First-principles data

Calculations on HF$_{2}$⁻-mediated Hf–O bond breaking with NH$_{4}$⁺ participation in the HfO$_{2}$ model compound Hf(OH)$_{3}$-OHf(OH)$_{3}$ in water (extra explicit H2O: 3, etchant: 1 mol/L, preassociated, pathway: metal binds incoming ligand first) with ωB97M-V/C-PCM//B3LYP-D4 (remark: this method missed its lab check; includes the metal's uptake of water; the metal may hold too few waters; forms with a further bridge, which can be much lower, were left out) yield a ΔG of the reactant complex vs. separated reactants (25 °C) of -113.2 kJ mol⁻¹, a G(TS1) − G(separated reactants) for Hf–F formation at 25 °C of -93.8 kJ mol⁻¹, a Gibbs free energy of the intermediate (bond intact, new non-water ligand on the metal) relative to the separated reactants at 25 °C of -222.2 kJ mol⁻¹, a ΔG$_{TS2}$ relative to the free reactants (Hf-O breaking, T = 25 °C) of -136.3 kJ mol⁻¹ and a relative free energy of the product complex (PC) at 25 °C, with the sum of the isolated reactants set to zero of -173.0 kJ mol⁻¹.

Calculations on the aqueous cleavage of the Si-N bond of Si(NH2)2F-NHSiH3 (a cluster model of silicon nitride) by water (1 further explicit water, in pure water, associative path) with ωB97M-V/SMD//B3LYP-D4 (remark: this method missed its lab check) yield a ΔG of the reactant complex vs. separated reactants (25 °C) of 18.2 kJ mol⁻¹, a ΔG‡(TS1) relative to separated reactants (Si–O formation + 2 H transfers, 25 °C) of 74.1 kJ mol⁻¹, a ΔG(INT1, adduct) at 25 °C relative to separated reactants of -27.6 kJ mol⁻¹, a G$_{rel}$ of intermediate 2 (adduct, 25 °C, reference: reactants at infinite separation) of 43.4 kJ mol⁻¹, a Gibbs free energy of the third intermediate (adduct) relative to the separated reactants at 25 °C of 23.1 kJ mol⁻¹ and a Gibbs free energy change at 25 °C on going from the separated reactants to transition state 4 (breaking of the Si-N bond) of 31.8 kJ mol⁻¹.

With PBE0-D3(BJ)/SMD//B3LYP-D4, we obtain for Si–O hydrolysis (cluster: Si(OH)F$_{2}$-OSiH$_{3}$, model for: SiO$_{2}$, reagent and solvent: water) (in neat water with 3 additional explicit waters, associative route) (remark: this method missed its lab check) a ΔG of the reactant complex vs. separated reactants (25 °C) of 8.1 kJ mol⁻¹, a G(TS1) − G(separated reactants) for Si–O formation at 25 °C of 30.3 kJ mol⁻¹, a ΔG(INT1, adduct) at 25 °C relative to separated reactants of 17.9 kJ mol⁻¹, a G$_{rel}$ of intermediate 2 (adduct, 25 °C, reference: reactants at infinite separation) of 28.9 kJ mol⁻¹, a G$_{rel}$ of the 3rd TS (H transfer, T = 25 °C, zero at separated reactants) of 35.7 kJ mol⁻¹ and a Gibbs free energy of the third intermediate (adduct) relative to the separated reactants at 25 °C of 37.7 kJ mol⁻¹.

Calculations on the aqueous cleavage of the Si-Si bond of SiH2F-SiH3 (a cluster model of silicon) by F⁻ (3 further explicit waters, etchant at 1 mol/L, associative path) with LC-ωPBE-D3(BJ)/SMD//B3LYP-D4 (remark: this method missed its lab check) yield a ΔG of the reactant complex vs. separated reactants (25 °C) of 29.2 kJ mol⁻¹, a ΔG(INT1, adduct) at 25 °C relative to separated reactants of 4.7 kJ mol⁻¹, a free energy of the Si–Si cleavage transition state TS2 at 25 °C relative to the reactants at infinite separation of 79.9 kJ mol⁻¹, a relative free energy of the bond-cleaved second intermediate bearing a new group on its center (25 °C, sum of isolated reactants set to zero) of 74.2 kJ mol⁻¹, an INT3 free energy at 25 °C referenced to infinitely separated reactants (after bond scission, with a new group on the reaction center) of 68.9 kJ mol⁻¹ and a free energy of TS4 (2 hydrogen transfers) relative to the isolated reactants at 25 °C of 67.9 kJ mol⁻¹.